First-principles data

* strontium scandium silver telluride (SrScAgTe3) (P2_1/m, #11): r2SCAN-L electron effective mass m* 0.55 m₀
* lanthanum selenide (LaSe2) (Immm, #71), (100) face, 6.4 Å film: SCAN (remark: doubtful: it includes the strain energy of another functional's geometry) surface formation energy 0.84 J/m2
* ordered Hf0.25Ti0.75Si (Pmc2_1, #26), neutral V_Ti center (site 1 of 2), 32-atom cell: HSE12s average DOS within approximately ±0.4 eV of the Fermi level 0.353 states/eV per atom
* lanthanum palladium telluride (La2Pd2Te) (P4/mbm, #127), (100) face, 11.7 Å film: DFT-PBEsol average DOS within approximately ±0.2 eV of the Fermi level 0.473 states/eV per atom
* Ca6FeN5 (P63/mcm), neutral Fe-on-Ca antisite, 24-atom cell: DFT (r2SCAN) mean outward NN displacement Δr around the defect 0.036 angstrom, maximum displacement of a host atom from its unrelaxed position 0.414 angstrom
* Ca2RhIn8 intermetallic (P4/mmm, #123), neutral V_Ca center, 33-atom cell, from the pure elements: r2SCAN+D3(BJ)-ATM defect formation enthalpy ΔHf 2.05 eV
* hexagonal La2O3, Ti_La center, 1 in 18: DFT (r2SCAN) (remark: doubtful: the run may have ended in a false, metastable or unconverged electronic or spin state) largest local magnetic moment (spin contribution) 0.553 Bohr magnetons
* CdSeTeZn (Cc, #9): hybrid DFT (HSE06) calculated largest eigenvalue gap in the neighborhood of the Fermi level 1.717 eV, calculated energy separation between the highest filled and lowest empty states 1.717 eV
* Ba4OP2 (Cmce, #64), (110) face, 9.7 Å film: hybrid DFT (HSE06) calculated smallest direct gap 1.447 eV
* FeSi2, (110) film, about 8 Å thick, with Mn for the outermost Fe: GAM (remark: doubtful) net magnetization 0.31 μB/atom
* wolframite NiO4W: DFT-PBEsol (remark: not the ground state) formation energy from the elements -1.71 eV/atom; vs experiment: formation enthalpy -1128.8 kJ/mol (monoclinic, 298 K)
* TiTa3 (P4/mmm), neutral Ta vacancy (next to 4 Ta and 4 Ti), 32-atom cell: DFT-PBEsol average DOS within approximately ±0.4 eV of the Fermi level 1.426 states/eV per atom